Calculated properties

* CaMg2Sb2 (P-3m1): PET-OMAD-S (machine-learned potential) K0 40 GPa
* TiTaNb2C4 (I-4m2, tetragonal): r2SCAN K0 309 GPa
* AlBP2 (R3m, rhombohedral): PBEsol K0 108 GPa
* w-BN, at p = 2.5 GPa: PBEsol K0 395 GPa; vs measured: BN (wurtzite, P63mc) at ambient pressure: bulk modulus = 400 GPa (300 K)